DFT results

Formula, Space group, Theory, DOS near E_F (about ±0.2 eV) [states/eV per atom]
trinickel phosphide, "P6_322, #182", DFT-PBE, 0.430